Within PBEsol on r2SCAN geometries, an added Li atom in a-Cu$_{50}$Zr$_{50}$ (relaxed from the largest voids, mean over sites) (remark: not checked against measurements; a learned potential made the glass) is found to have an E$_{sol}$ (ref. bulk Li) of 0.74 eV and an E$_{sol}$(TS) of the lowest-barrier hop, ref. bulk Li of 1.41 eV.